First-principles data

SevenNet-l3i5 (machine-learned potential) run on AuCuIn4 (#123) finished: bulk modulus B_0 = 56 GPa
r²SCAN run on V2FeGa (Ama2), neutral Fe-on-V antisite (site 1 of 2), 32-atom cell finished: mean outward NN displacement Δr around the defect = -0.009 Å, largest atomic shift in the host crystal = 0.057 Å
r²SCAN run on GeSiO4 (Pc), (010) surface, 21.2 Å film finished: theoretical E_g = 3.53 eV
r²SCAN run on Nb3Cr(110) surface (#225), d_slab = 6.7 Å finished: surface energy σ = 2.42 J/m^2